First-principles data

DFT-HSE06 gives AuAlS2 (I-42d, tetragonal) a calculated bandgap of 1.9 eV.
DD-r2SCANH with spin-orbit coupling gives ThSiO4 (I41/a) a calculated bandgap of 8.1 eV.